r²SCAN+rVV10 on rev-vdW-DF2 geometries predicts that an ordered monolayer of the phosphonic acid C8H19O3P (R-PO(OH)2 → RPO3H* + H*, R = octyl, H* on a surface anion) on clean α-Al2O3(0001) surface (surface density 3.41 molecules per nm², 2 in each cell) (remark: not checked against measurements; protons moved, so the layer isn't quite the equation's product; includes a rearrangement of the surface) has a reaction energy per molecule (from the uncoated surface and the gas, negative if favourable) of -4.32 eV. r²SCAN+rVV10 on rev-vdW-DF2 geometries predicts that an ordered monolayer of the alkyne C8H6 (R-C≡CH → RCC* + ½ H2, R = phenyl) on bare Mo(110) (4.77 molecules per nm², 2 per cell) (remark: not checked against measurements) has a reaction energy per molecule (from the uncoated surface and the gas, negative if favourable) of -3.94 eV and a work function of the uncoated surface of 4.75 eV. r²SCAN+rVV10 on rev-vdW-DF2 geometries predicts that an ordered monolayer of the phosphonic acid C6H6F9O3P (R-PO(OH)2 → RPO3H* + ½ H2, R = 1H,1H,2H,2H-perfluorohexyl) on unmodified copper (111) (surface density 3.64 molecules per nm², 2 in each cell) (remark: not checked against measurements) has a reaction energy per molecule (from the uncoated surface and the gas, negative if favourable) of -2.06 eV and a work function of the uncoated surface of 4.93 eV. rev-vdW-DF2 predicts that an ordered monolayer of the carboxylic acid C9H18O2 (R-COOH → RCOO* + H*, R = octyl, H* on a surface anion) on adsorbate-free anatase TiO2(101) (surface density 3.45 molecules per nm², 2 in each cell) (remark: not checked against measurements; protons moved, so the layer isn't quite the equation's product) has a reaction energy per molecule (from the uncoated surface and the gas, negative if favourable) of -1.83 eV and a reaction energy per area (from the uncoated surface and the gas, negative if favourable) of -6.3 eV/nm².